First-principles data

| Crystal | Symmetry | Case | Method | Result |
|---|---|---|---|---|
| Cs2PtC2 | No. 164 | at a temperature of 600 K | r²SCAN | lattice contribution to the thermal conductivity parallel to a 0.54 W/(m·K); κph ∥ b 0.54 W/(m·K); lattice part of the thermal conductivity along c 6.8 W/(m·K) |
| Ru2Sb3P | No. 6 | at a temperature of 600 K | r²SCAN | phonon thermal conductivity 7.1 W/(m·K); lattice thermal conductivity κl in the absence of isotopic disorder 7.2 W/(m·K); polycrystalline lattice thermal conductivity (100 nm grain size) 5.0 W/(m·K); thermal diffusivity α (lattice only) 3.5 mm²/s; heat capacity at constant volume (Cv) 2.05 MJ/(m³ K); heat-capacity-weighted phonon–phonon linewidth in per cent of frequency 1.3 |
| Gd5As2O10I | No. 12 | at a temperature of 600 K | r²SCAN | lattice contribution to the thermal conductivity parallel to a 1.6 W/(m·K); κph ∥ b 1.9 W/(m·K); lattice part of the thermal conductivity along c 1.0 W/(m·K) |
| In2MoO6 | No. 136 | at a temperature of 600 K | r²SCAN | lattice contribution to the thermal conductivity parallel to a 4.0 W/(m·K); κph ∥ b 4.0 W/(m·K); lattice part of the thermal conductivity along c 3.9 W/(m·K) |